Within DFT (PBE), ScTi3N4 (Pm-3m, #221) (remark: doubtful) is found to have a formation energy referenced to the Fm-3m phases of ScN and TiN of 23.98 meV per atom.